Computed values

## diamond(100)-(2×1), with one H on each dimer atom, after replacing 11.9 H per nm² by Br, removal of one surface atom as CBr2(g), surface unit cell of 1.01 nm²
rev-vdW-DF2//r2SCAN+rVV10 results
remark: not checked against measurements; a rebuilt layer, which a real surface needn't reach; an upper bound; its electronic state is in doubt
E_removal (easiest site found, any ligands from the surface): 6.05 eV

## transition state of the gas-phase ligand exchange Ni(CH2CHCH2)Cp + SiH2I2 → NiCpI + SiH2ICH2CHCH2, on the triplet surface
ωB97X-D3(BJ) results
absolute frequency of the imaginary mode: 222 cm⁻¹
net Hirshfeld charge on the first reactant moiety: 0.05 e
total spin population on the atoms of the first reactant: 1.88

## hydroxylated bixbyite Y2O3(111), with 3.1 bridging OH per nm², surface Y atom (bonded to 6 O, and to O of the adsorbate; 1.2 Å below the adsorbate-free surface's top heavy atom) beside reacted MoO2Cl2 (split into ClMoO2 (on O and Y) and Cl (on Y)), coverage 0.52 per nm²
r2SCAN+rVV10 results
remark: other products may be lower
minimum Y–O bond length: 2.20 Å
distance from Y to its farthest bonded O neighbor: 2.44 Å
yttrium–oxygen bond distance to the adsorbate: 2.50 Å

## decomposition of Ni(CH2CHCH2)2* to Ni(CH2CHCH2)* + CH2CHCH2* on CH3-covered Al/Ni-terminated NiAl(110) at 6.4 CH3/nm², 0.94 nm² surface supercell
RPBE//rev-vdW-DF2 results
remark: the barrier may be far too high, as the path may not begin at the reactant's lowest pose; the layer rearranges into a higher form than its reference, and a lower one may exist; the reactant is unbound in this method, so this means little
forward barrier E_a,fwd, referenced to the adsorbed reactant: 2.38 eV

## amorphous In-Zn oxide (In:Zn = 1:2), In atom (bonded to 5 O; to 6 O without the defect; 2.47 Å from the defect) at an O vacancy (charge +2; the missing O was bonded to 1 In and 3 Zn; nearest metals Zn at 1.8 Å, In at 2.5 Å, Zn at 2.5 Å, Zn at 2.6 Å and In at 3.3 Å)
r2SCAN meta-GGA results
remark: not checked against measurements; a learned potential made the glass; includes a lasting rearrangement of the glass; without the cell's charged background, about 0.2 eV higher per unit of positive charge; with the core hole its sign may differ
initial-state In 1s core-level binding energy shift relative to the In average in the defect-free film: 0.23 eV
ΔE_B(In 1s, initial state) with respect to the same site in the defect-free cell: 0.21 eV

## H_i point defect near the interface of a-La2O3 on a-HfO2, 5.2 Å from interface 1 in a-HfO2, bonded to 1 O for q = +1 and to 3 Hf for q = -1
HSE06 hybrid DFT results
remark: one site in one model; one charge is only metastable; the H stays a proton, with its electrons on the stack's own atoms; this method missed its lab check
trap energy E_T − E_V for the +1/0 transition, with respect to the a-La2O3 valence band: 4.77 eV
trap level (+1/0) below E_C of a-La2O3: -0.05 eV
trap energy E_T − E_V for the +1/0 transition, with respect to the a-HfO2 valence band: 5.45 eV
trap level (+1/0) below E_C of a-HfO2: 0.11 eV

## α-Al2O3, Ga–Mg defect pair (Ga_{Al}–Mg_{Al}), charge +2, spin 3/2, about C1 symmetry, nucleus: O with 4 Al at 1.87 to 2.02 Å, 4.59 Å from the atom with the most spin
HSE06 hybrid DFT results
smallest-magnitude principal value of the ¹⁷O hyperfine tensor: 0.89 MHz
¹⁷O principal hyperfine coupling constant (middle by magnitude): 0.99 MHz
largest-magnitude principal value of the ¹⁷O hyperfine tensor: -21.6 MHz
A_iso^core(¹⁷O): 6.20 MHz

## hydroxylated m-HfO2(-111) with 2.3 terminal and 2.3 bridging OH groups per nm², band of the C-H stretch of CH2 bonded to Al and C (the higher in wavenumber of 2 such; one mode per cell) at the reacting site after the step O-H* + AlEt3 → O-AlEt2* + C2H6, 1.3 nm² supercell
GGA-PBEsol results
remark: not checked against measurements; the product may have lower forms
I_IR per cell (E ⊥ surface): 5.1 km/mol

## 4H-SiC, Si antisite on the C site next to a vanadium-on-Si substitution, 4H polytype, charge 0, spin 1/2, on the quasi-cubic site of C and the quasi-cubic site of Si, about C1 symmetry, nucleus: Si with 4 C at 1.86 to 1.94 Å, 2.68 Å from the atom with the most spin
PBEsol on HSE06 geometries results
remark: the isotropic part lacks core polarization
²⁹Si isotropic hf coupling (A_xx + A_yy + A_zz)/3: -32.7 MHz
anisotropic ²⁹Si hyperfine constant b (A∥ = a + 2b): -0.86 MHz

## F-modified W(110) (1.2 F nm⁻² added to the bare surface), recoil ejection of WF from the surface, kick along the outward normal to the group WF as a whole with ligands that it shared with its neighbours, which has 10 W-W and 1 F-W bonds to the surface and whose W lies 1.62 Å below the highest atom, 0.85 nm² cell at 0 K
r2SCAN molecular dynamics results
remark: not checked against measurements
estimated kinetic energy of outward center-of-mass motion of escaped WF for a recoil of 11.43 eV: 0.25 eV
estimated kinetic energy of outward center-of-mass motion of escaped WF for a recoil of 12.13 eV: 0.94 eV
estimated kinetic energy of outward center-of-mass motion of escaped WF for a recoil of 14.65 eV: 3.33 eV

## Pbca-Hf0.5Zr0.5O2 (antipolar orthorhombic polymorph), 0% biaxial strain relative to the polar phase's (011) plane, lowest-energy orientation for this phase, one Hf16Zr16O64 SQS cell
r2SCAN meta-GGA results
remark: not checked against measurements
energy difference from the polar Pca2_1 film, E − E_film(Pca2_1): -12.3 meV per formula unit

## cubic GaSb (space group F-43m), Si substituting for Sb at the Ga core of a 90° Shockley partial, Burgers vector 1/6⟨112⟩, line along ⟨110⟩, glide plane (111), core structure: glide set, with the double-period reconstruction, one defect per 17.3 Å of line
r2SCAN meta-GGA results
remark: not checked against measurements; includes the potential of a charged line, which depends on the cell
+1/-1 charge-state transition energy at the dislocation core, referenced to the bulk valence band edge: 0.10 eV

## a-InZnO (In:Zn = 1:1), In atom (bonded to 6 O; 3.41 Å from the defect) at interstitial H (charge -1; as a hydroxyl; nearest metals In at 2.6 Å, In at 2.7 Å, In at 3.2 Å, In at 3.2 Å and In at 3.4 Å)
r2SCAN meta-GGA results
remark: such values missed their lab check, which had only other elements; a learned potential made the glass; it may ionize in a larger cell; metals trap two of the electrons, and in HSE06 such forms are almost never as stable as charge +1
nuclear quadrupole interaction constant C_Q(¹¹⁵In): -87 MHz
asymmetry parameter η of the electric field gradient tensor: 0.51

## amorphous 2:3:1 indium-gallium-zinc oxide, O atom (bonded to 1 In and 2 Ga; to 1 In, 2 Ga and 1 Zn without the defect; 2.38 Å from the defect) at interstitial H (charge +1; as a hydroxyl; nearest metals Zn at 2.5 Å, In at 2.7 Å, Zn at 2.7 Å, In at 2.8 Å and Ga at 3.1 Å)
HSE06 on r2SCAN geometries results
remark: such values missed their lab check; a learned potential made the glass; includes a lasting rearrangement of the glass; the sign means little, as η is near 1
¹⁷O quadrupolar coupling constant C_Q: 1.67 MHz

## AlN, Ga–Ti defect pair (Ga_{Al}–Ti_{Al}), charge 0, spin 1/2, about C1 symmetry, nucleus: Al with 4 N at 1.88 to 1.90 Å, 3.0 Å from the atom with the most spin
PBEsol on HSE06 geometries results
Voronoi spin population of the atom: 0.007 electrons

## ordered Hf0.5Zr0.5O2 (space group Pc), Ga–N defect pair (Ga_{Hf}–N_{O}), polar orthorhombic phase, Hf and Zr in alternate (001) planes, charge +1, spin 1/2, on the O site with 2 Hf and 1 Zr at a mean 2.11 Å, about C1 symmetry, nucleus: N with 1 O at 1.38 Å, 1 Ga at 1.92 Å and 1 Zr at 2.40 Å, part of the defect and with the most spin
HSE06 hybrid DFT results
isotropic ¹⁴N hfcc: 36.1 MHz
axial part b of the ¹⁴N hyperfine interaction (A∥ = a_iso + 2b): 41.4 MHz
C_Q(¹⁴N): -5.35 MHz
η_Q: 0.70
Voronoi spin population of the atom: 0.795 electrons
N_s↑ − N_s↓ in the atom's PAW sphere: 0.023 electrons